Calculated properties

polar Pca2₁ phase of ZrO2 with 6.25 cat.% Sn, (111) film at +2% biaxial strain, one quasi-random Zr30Sn2O64 cell, uniform polarization reversal with the polar and spacer layers swapping roles / DFT-LDA (remark: not checked against measurements) / energy of the reversed state relative to the start, with the dopants left in place: 0.0 meV per formula unit / spontaneous polarization (half the charge switched along c): 48.0 μC/cm²
polar orthorhombic (Pca21) HfO2 with Y on 6.25% of the cation sites and compensating vacancies on 1.56% of the O sites, (001) film at +3% biaxial strain, one quasi-random Hf30Y2O63 cell, uniform polarization reversal through the tetragonal structure / GGA-PBEsol (remark: not checked against measurements; the tetragonal structure is no minimum here, so the path may pass by others) / energy of the reversed state relative to the start, with the dopants left in place: 13.5 meV per formula unit / spontaneous polarization (half the charge switched along c): 38.0 μC/cm²
polar orthorhombic (Pca21) HfO2 with Ce on 6.25% of the cation sites, (001) film at +1% biaxial strain, one quasi-random Hf30Ce2O64 cell, uniform polarization reversal with the polar and spacer layers swapping roles / r²SCAN (remark: not checked against measurements) / energy of the reversed state relative to the start, with the dopants left in place: 0.0 meV per formula unit / spontaneous polarization (half the charge switched along c): 45.8 μC/cm²
HfO2 (polar orthorhombic, Pca2_1) with Ca on 3.12% of cation sites and O-site vacancies of which 1.56% of O sites are compensating and 3.12% uncompensated, stress-free, one quasi-random Hf31CaO61 cell, uniform polarization reversal with the polar and spacer layers swapping roles / r²SCAN (remark: not checked against measurements) / energy of the reversed state relative to the start, with the dopants left in place: 32.9 meV per formula unit